Calculated properties

PBEsol predicts that rhombohedral MnZnSe2 [R3m, rhombohedral] (remark: not the ground state) has a net spin moment of 1.2 μB/atom.
r2SCAN gives hexagonal Co3NiCu3Zn [P-6m2, hexagonal] (under 6 GPa) a net spin moment of 0.7 μB/atom.